| formula | symmetry | functional | result |
|---|---|---|---|
| intermetallic Pd₄AlSn | Pnma | r²SCAN | ωp 4.91 eV; r.m.s. Fermi speed 6.76 ×10⁵ m/s; ρ0λ product 14.5 ×10⁻¹⁶ Ω m²; ħω_p,min 4.50 eV; largest principal plasma frequency 5.43 eV; best-axis ρλ 11.2 ×10⁻¹⁶ Ω m² |
| magnesium iridium beryllium boride (Mg₂Ir₅BeB₂) | P4/mbm | r²SCAN | ωp 5.06 eV; r.m.s. Fermi speed 5.77 ×10⁵ m/s; ρ0λ product 13.0 ×10⁻¹⁶ Ω m²; ħω_p,min 3.41 eV; largest principal plasma frequency 7.32 eV; best-axis ρλ 6.55 ×10⁻¹⁶ Ω m² |
| intermetallic Fe₆AlSn | P4/mmm | r²SCAN | ωp 5.74 eV; r.m.s. Fermi speed 5.78 ×10⁵ m/s; ρ0λ product 10.9 ×10⁻¹⁶ Ω m²; ħω_p,min 5.49 eV; largest principal plasma frequency 5.86 eV; best-axis ρλ 9.88 ×10⁻¹⁶ Ω m² |
| intermetallic CaRh₂Al₉ | I4₁/amd | r²SCAN | ωp 2.69 eV; r.m.s. Fermi speed 3.64 ×10⁵ m/s; ρ0λ product 27.1 ×10⁻¹⁶ Ω m²; ħω_p,min 2.20 eV; largest principal plasma frequency 3.45 eV; best-axis ρλ 17.4 ×10⁻¹⁶ Ω m² |
| intermetallic Co₂Ni | C2/m | r²SCAN | ωp 6.63 eV; r.m.s. Fermi speed 4.32 ×10⁵ m/s; ρ0λ product 7.24 ×10⁻¹⁶ Ω m²; ħω_p,min 6.55 eV; largest principal plasma frequency 6.71 eV; best-axis ρλ 6.98 ×10⁻¹⁶ Ω m² |
| VZnGa | P4/nmm | r²SCAN | ωp 3.55 eV; r.m.s. Fermi speed 3.86 ×10⁵ m/s; ρ0λ product 18.2 ×10⁻¹⁶ Ω m²; ħω_p,min 2.61 eV; largest principal plasma frequency 3.93 eV; best-axis ρλ 15.4 ×10⁻¹⁶ Ω m² |
| intermetallic Sc₂Co₃Zn | R-3m | r²SCAN | ωp 4.24 eV; r.m.s. Fermi speed 4.08 ×10⁵ m/s; ρ0λ product 12.4 ×10⁻¹⁶ Ω m²; ħω_p,min 3.74 eV; largest principal plasma frequency 5.09 eV; best-axis ρλ 9.63 ×10⁻¹⁶ Ω m² |
| intermetallic ScZrFeCo | F-43m | r²SCAN | ωp 3.48 eV; r.m.s. Fermi speed 4.69 ×10⁵ m/s; ρ0λ product 19.9 ×10⁻¹⁶ Ω m² |
| intermetallic Nb₂Co₂Au | P4/mbm | r²SCAN | ωp 2.76 eV; r.m.s. Fermi speed 2.66 ×10⁵ m/s; ρ0λ product 18.8 ×10⁻¹⁶ Ω m²; ħω_p,min 2.43 eV; largest principal plasma frequency 3.32 eV; best-axis ρλ 14.8 ×10⁻¹⁶ Ω m² |
| intermetallic Ba₂Ag₃InBi₄ | P-4m2 | r²SCAN+rVV10 | ωp 4.13 eV; r.m.s. Fermi speed 9.34 ×10⁵ m/s; ρ0λ product 28.2 ×10⁻¹⁶ Ω m²; ħω_p,min 0.48 eV; largest principal plasma frequency 5.05 eV; best-axis ρλ 19.0 ×10⁻¹⁶ Ω m² |
| zirconium molybdenum carbide (Zr₄MoC₅) | R-3m | r²SCAN | ωp 2.75 eV; r.m.s. Fermi speed 3.66 ×10⁵ m/s; ρ0λ product 31.7 ×10⁻¹⁶ Ω m²; ħω_p,min 2.73 eV; largest principal plasma frequency 2.75 eV; best-axis ρλ 29.9 ×10⁻¹⁶ Ω m² |
| intermetallic La₂CoGa₁₀ | I4/mmm | r²SCAN | ωp 3.46 eV; r.m.s. Fermi speed 5.63 ×10⁵ m/s; ρ0λ product 25.3 ×10⁻¹⁶ Ω m²; ħω_p,min 2.47 eV; largest principal plasma frequency 3.86 eV; best-axis ρλ 21.0 ×10⁻¹⁶ Ω m² |
| cobalt aluminum germanide (Co₂Al₂Ge) | P-3m1 | r²SCAN | ωp 4.82 eV; r.m.s. Fermi speed 4.49 ×10⁵ m/s; ρ0λ product 10.2 ×10⁻¹⁶ Ω m²; ħω_p,min 3.79 eV; largest principal plasma frequency 5.27 eV; best-axis ρλ 8.53 ×10⁻¹⁶ Ω m² |
| intermetallic Y₃Pd₂Ag₃ | P-62m | r²SCAN | ωp 3.83 eV; r.m.s. Fermi speed 4.21 ×10⁵ m/s; ρ0λ product 15.7 ×10⁻¹⁶ Ω m²; ħω_p,min 3.57 eV; largest principal plasma frequency 3.95 eV; best-axis ρλ 15.3 ×10⁻¹⁶ Ω m² |
| SbS | P-3m1 | r²SCAN+rVV10 | ωp 0.65 eV; r.m.s. Fermi speed 3.11 ×10⁵ m/s; ρ0λ product 412 ×10⁻¹⁶ Ω m²; ħω_p,min 0.09 eV; largest principal plasma frequency 0.79 eV; best-axis ρλ 277 ×10⁻¹⁶ Ω m² |
| intermetallic Sr₂Au₃Zn₅ | Ibam | r²SCAN | ωp 4.50 eV; r.m.s. Fermi speed 6.23 ×10⁵ m/s; ρ0λ product 16.7 ×10⁻¹⁶ Ω m²; ħω_p,min 4.05 eV; largest principal plasma frequency 4.94 eV; best-axis ρλ 13.5 ×10⁻¹⁶ Ω m² |
| La₂Pt₆SiB | I4mm | r²SCAN | ωp 3.72 eV; r.m.s. Fermi speed 4.46 ×10⁵ m/s; ρ0λ product 18.4 ×10⁻¹⁶ Ω m²; ħω_p,min 3.06 eV; largest principal plasma frequency 4.77 eV; best-axis ρλ 11.8 ×10⁻¹⁶ Ω m² |
| intermetallic Sr₃Ag₇Zn₂ | R-3m | r²SCAN | ωp 4.08 eV; r.m.s. Fermi speed 5.14 ×10⁵ m/s; ρ0λ product 18.5 ×10⁻¹⁶ Ω m²; ħω_p,min 3.78 eV; largest principal plasma frequency 4.61 eV; best-axis ρλ 13.7 ×10⁻¹⁶ Ω m² |
| intermetallic Sr₃Ag₂Ga₄ | C2/m | r²SCAN | ωp 3.57 eV; r.m.s. Fermi speed 5.10 ×10⁵ m/s; ρ0λ product 21.7 ×10⁻¹⁶ Ω m²; ħω_p,min 2.59 eV; largest principal plasma frequency 4.27 eV; best-axis ρλ 15.6 ×10⁻¹⁶ Ω m² |
| intermetallic Y₈CoAg₂ | Cm | r²SCAN | ωp 1.68 eV; r.m.s. Fermi speed 2.04 ×10⁵ m/s; ρ0λ product 38.2 ×10⁻¹⁶ Ω m²; ħω_p,min 1.31 eV; largest principal plasma frequency 2.10 eV; best-axis ρλ 27.3 ×10⁻¹⁶ Ω m² |
| HfCuSiP | P4/nmm | r²SCAN | ωp 3.53 eV; r.m.s. Fermi speed 7.24 ×10⁵ m/s; ρ0λ product 30.0 ×10⁻¹⁶ Ω m²; ħω_p,min 2.15 eV; largest principal plasma frequency 4.04 eV; best-axis ρλ 23.9 ×10⁻¹⁶ Ω m² |
| hafnium zirconium nickel silicide (HfZr₂Ni₄Si₄) | Immm | r²SCAN | ωp 1.99 eV; r.m.s. Fermi speed 2.94 ×10⁵ m/s; ρ0λ product 45.9 ×10⁻¹⁶ Ω m²; ħω_p,min 1.26 eV; largest principal plasma frequency 2.37 eV; best-axis ρλ 35.7 ×10⁻¹⁶ Ω m² |
| Y3Pd12Ga | P4/mmm | r²SCAN | ωp 3.54 eV; r.m.s. Fermi speed 3.52 ×10⁵ m/s; ρ0λ product 17.1 ×10⁻¹⁶ Ω m²; ħω_p,min 3.02 eV; largest principal plasma frequency 3.78 eV; best-axis ρλ 15.5 ×10⁻¹⁶ Ω m² |
| intermetallic La₂Mg₃Cu₂ | C2/m | r²SCAN | ωp 2.97 eV; r.m.s. Fermi speed 3.98 ×10⁵ m/s; ρ0λ product 23.7 ×10⁻¹⁶ Ω m²; ħω_p,min 2.73 eV; largest principal plasma frequency 3.14 eV; best-axis ρλ 21.7 ×10⁻¹⁶ Ω m² |
| intermetallic YMg₆Zn₂ | P4/mmm | r²SCAN | ωp 5.87 eV; r.m.s. Fermi speed 7.27 ×10⁵ m/s; ρ0λ product 11.4 ×10⁻¹⁶ Ω m²; ħω_p,min 5.04 eV; largest principal plasma frequency 6.25 eV; best-axis ρλ 10.3 ×10⁻¹⁶ Ω m² |
| strontium silver zinc silicide (SrAgZnSi₂) | I-4m2 | r²SCAN | ωp 4.73 eV; r.m.s. Fermi speed 8.70 ×10⁵ m/s; ρ0λ product 19.6 ×10⁻¹⁶ Ω m²; ħω_p,min 4.33 eV; largest principal plasma frequency 4.92 eV; best-axis ρλ 18.9 ×10⁻¹⁶ Ω m² |
| intermetallic CoNi₂Pt₆ | Fmmm | r²SCAN | ωp 6.61 eV; r.m.s. Fermi speed 5.43 ×10⁵ m/s; ρ0λ product 7.40 ×10⁻¹⁶ Ω m²; ħω_p,min 5.88 eV; largest principal plasma frequency 6.99 eV; best-axis ρλ 6.64 ×10⁻¹⁶ Ω m² |
| barium antimonide (BaSb₂) | P2₁/m | r²SCAN+rVV10 | ωp 0.81 eV; r.m.s. Fermi speed 3.26 ×10⁵ m/s; ρ0λ product 267 ×10⁻¹⁶ Ω m²; ħω_p,min 0.58 eV; largest principal plasma frequency 0.97 eV; best-axis ρλ 209 ×10⁻¹⁶ Ω m² |
| lanthanum rhenium osmium boride (La₂ReOs₂B₅) | C2 | r²SCAN | ωp 2.21 eV; r.m.s. Fermi speed 3.79 ×10⁵ m/s; ρ0λ product 39.3 ×10⁻¹⁶ Ω m²; ħω_p,min 1.65 eV; largest principal plasma frequency 2.64 eV; best-axis ρλ 27.5 ×10⁻¹⁶ Ω m² |
| palladium antimonide (PdSb) | P2₁/m | r²SCAN | ωp 6.69 eV; r.m.s. Fermi speed 8.45 ×10⁵ m/s; ρ0λ product 10.1 ×10⁻¹⁶ Ω m²; ħω_p,min 5.62 eV; largest principal plasma frequency 7.48 eV; best-axis ρλ 8.40 ×10⁻¹⁶ Ω m² |
| strontium yttrium gold germanide (SrYAu₂Ge₂) | P-3m1 | r²SCAN | ωp 3.40 eV; r.m.s. Fermi speed 3.75 ×10⁵ m/s; ρ0λ product 21.7 ×10⁻¹⁶ Ω m²; ħω_p,min 1.51 eV; largest principal plasma frequency 4.03 eV; best-axis ρλ 17.0 ×10⁻¹⁶ Ω m² |
| intermetallic BaCa₄Rh₂ | Ima2 | r²SCAN | ωp 2.28 eV; r.m.s. Fermi speed 3.38 ×10⁵ m/s; ρ0λ product 33.6 ×10⁻¹⁶ Ω m²; ħω_p,min 1.63 eV; largest principal plasma frequency 2.85 eV; best-axis ρλ 22.0 ×10⁻¹⁶ Ω m² |